Computed values

Calculations on GaAlPAs (P3m1) (+1% biaxial strain in the (0001) plane) with PBEsol yield a mean electron mass of 0.15 m_e.
Calculations on PbSrTi2O6 (P4mm) with PBE+U (remark: doubtful) yield a mean electron mass of 0.72 m_e.